Computed values

- MnV2S6 (No. 12), sheet, 2-layer: optPBE-vdW (remark: doubtful) magnetic moment 0.10 μB per atom
- Sm2OS2 (No. 14), (010) surface plane, 3.5-Å-thick slab: DFT (PBEsol) magnetic moment 2.00 μB per atom
- NbMoCo4 (P-3m1): HSE06 hybrid DFT (remark: doubtful) magnetic moment 1.45 μB per atom
- RhAg2F8 (No. 12), (100) surface plane, 14.5-Å-thick slab: AM05 magnetic moment 0.15 μB per atom
- RhPt2Zn (No. 166), (11-20) surface plane, 9.6-Å-thick slab: vdW-DF-cx magnetic moment 0.10 μB per atom
- VO2 (Pbca): r2SCAN meta-GGA magnetic moment 0.33 μB per atom
- MnNi2Al3 (No. 123), (110) surface plane, 7.9-Å-thick slab: optPBE-vdW magnetic moment 0.44 μB per atom
- TiV4Pt5 (No. 123), (110) surface plane, 5.7-Å-thick slab: DFT (PBEsol) magnetic moment 0.08 μB per atom
- NaCl-type GdP: LDA (VWN) magnetic moment 3.49 μB per atom
- RhCoAl2 (No. 123): BEEF-vdW magnetic moment 0.04 μB per atom
- Nb2VSe4 (No. 12), (010) surface plane, 3.4-Å-thick slab: HSE06 hybrid DFT (remark: not the ground state) magnetic moment 0.43 μB per atom
- TlMnCl3 (No. 62), (001) surface plane, 14.4-Å-thick slab: HSE12s magnetic moment 1.00 μB per atom